First-principles data

HSE06 run on Cs2Os2O3(PO4)2 in R32, no. 155 finished: formation energy = -1.75 eV per atom
r2SCAN run on ZrSi2N4 in Pbam finished: density = 4.58 g/cm³, energy above competing phases = 287 meV/atom, cohesive energy = 6.05 eV/atom
r2SCAN run on ZrTiWMn3 in P63mc, no. 186 finished: energy above competing phases = 65 meV/atom, states at Fermi level = 0.94 per eV per atom
PBEsol run on TiVGa (10-12) surface in P63/mmc, no. 194 finished: work function = 4.20 eV
r2SCAN+U run on CoPdZrO6 in P2/c finished: formation energy = -1.66 eV per atom
r2SCAN run on Ca3TiOS4 in Pca21, no. 29 finished: density = 2.62 g/cm³, energy above competing phases = 163 meV/atom, cohesive energy = 5.13 eV/atom
r2SCAN run on Cu2Ru2O5 in P1 finished: volume = 10.7 Å³ per atom
r2SCAN run on Ca3Ti3Cu4 in Pmmn, no. 59 finished: density = 4.01 g/cm³, energy above competing phases = 116 meV/atom, cohesive energy = 3.58 eV/atom, states at Fermi level = 0.63 per eV per atom
r2SCAN run on CaCu2O2 in I41/amd finished: density = 5.07 g/cm³, cohesive energy = 4.65 eV/atom
r2SCAN+U run on Mn4Fe4F25 in P1 finished: theoretical least direct gap = 1.51 eV
r2SCAN+rVV10 run on BaIn2Sn2Sb2 in R-3m, (01-12) surface finished: surface energy = 0.62 J/m²
r2SCAN run on CsCr2F6 in Imma, no. 74 finished: formation energy = -3.03 eV per atom